Simulation summary

ZnZr2N (Cmcm) by r2SCAN meta-GGA -> V/N 15.6 Å³ per atom
Sn4Mg3La2 (Cmce) by r2SCAN meta-GGA -> V/N 26.6 Å³ per atom
Cd5Te4S (R3m) by r2SCAN meta-GGA -> V/N 33.1 Å³ per atom
HgMgTe2 (R3m) by r2SCAN meta-GGA -> V/N 34.6 Å³ per atom
CrScC2 (Pnma) by r2SCAN meta-GGA -> V/N 10.3 Å³ per atom
PtTiSi (Pnma) by BEEF-vdW -> V/N 15.0 Å³ per atom
Pr3CBr5 (P-1) by r²SCAN+rVV10 -> V/N 30.9 Å³ per atom
Zn15SrSi8O32 (P1) by r²SCANh -> V/N 12.6 Å³ per atom